compound & symmetry & system & functional & result \\
\hline
As$_2$MnSr & Imm2 & - & DFT-r2SCAN & magnetic moment 0.00 μB/atom \\
AlHfLiPt & F$\bar{4}$3m & - & DFT-r2SCAN & volume 15.6 Å³/atom \\
Fe$_7$Pt & Im$\bar{3}$m & transition: Curie & r2SCAN linear response & Curie-Weiss temperature by linear response 2263 K; magnon bandwidth by linear response 807 meV \\
MnNa$_2$O$_4$V & Pc & - & DFT-PBE & largest atomic moment 3.67 μB; magnetisation 0.41 T; size of the spin polarisation at Fermi level 100 %; lead of parallel spins over the best other order 10 meV per magnetic atom \\
BeNa$_2$P & P4/nmm & - & DFT-r2SCAN & bulk modulus 21 GPa \\
Lu2In3 & P4/m & - & DFT-r2SCAN & shear modulus 38 GPa; Young's modulus 94 GPa \\
Bi$_2$F$_2$LaTe$_2$ & R$\bar{3}$m & - & r2SCAN+rVV10 & volume 26.4 Å³/atom \\
monoclinic argentic oxide & - & - & DFT-r2SCAN & bulk modulus 76 GPa \\
AlBaSn & P6$_3$/mmc & - & DFT-r2SCAN & calculated band gap 0.00 eV \\
Cd$_3$LiPd$_4$ & P4/mmm & spin-paired calculation & DFT-r2SCAN & formation energy -0.45 eV/atom \\
ordered Ta$_{0.75}$Nb$_{0.25}$C & Pm$\bar{3}$m & - & DFT-r2SCAN & magnetic moment 0.00 μB/atom \\
BaCl$_5$Tl$_3$ & P4/nmm & - & an optimally tuned hybrid with spin-orbit coupling & calculated band gap 4.54 eV \\